Ir4SbAs3Se4 (space group #146) | DFT-r2SCAN | mean electronic relative permittivity 15.54 | long-wavelength refractive index (mean over directions) 3.942
Ga4Te3Se3 (space group P1), at 6 GPa | DFT-PBEsol (remark: doubtful) | mean electronic relative permittivity 11.85 | long-wavelength refractive index (mean over directions) 3.443
Ba2AlNbO6 (space group Fm-3m) | DFT-PBEsol | mean electronic relative permittivity 4.943 | mean lattice thermal conductivity at 300 K 9.218 W/(m K) | mean lattice thermal conductivity at 300 K with a single isotope of each element 9.251 W/(m K) | long-wavelength refractive index (mean over directions) 2.223 | birefringence (extraordinary less ordinary index) 0.000
InAl3PAs3 (space group Pmm2) | AM05 (remark: doubtful) | mean electronic relative permittivity 10.10 | long-wavelength refractive index (mean over directions) 3.177
Ba2SeS5 (space group C2) | r2SCAN+D3(BJ) (remark: doubtful) | mean electronic relative permittivity 4.781 | long-wavelength refractive index (mean over directions) 2.187
Be3Hg2Se3Te2 (space group #8) | DFT-r2SCAN (remark: doubtful) | mean electronic relative permittivity 8.252 | long-wavelength refractive index (mean over directions) 2.873
Cs4Sr4P2BiAs (space group I4mm) | r2SCAN+D3(BJ) | mean electronic relative permittivity 5.547 | long-wavelength refractive index (mean over directions) 2.355
SnPbHf2O6 (space group R3m) | DFT-PBEsol | mean electronic relative permittivity 5.859 | long-wavelength refractive index (mean over directions) 2.421
YGaAl2N4 (space group #25), +3.6% [010] uniaxial strain | BLYP | mean electronic relative permittivity 5.717 | long-wavelength refractive index (mean over directions) 2.391
RbGaCl3 (space group #12) | DFT-r2SCAN | mean electronic relative permittivity 2.523 | long-wavelength refractive index (mean over directions) 1.588
CsRbTlInO4 (space group P2/m) | r2SCAN+D4 | mean electronic relative permittivity 4.415 | long-wavelength refractive index (mean over directions) 2.101
AlInN2 (space group #115) | DFT-PBEsol (remark: doubtful) | mean electronic relative permittivity 6.400 | long-wavelength refractive index (mean over directions) 2.530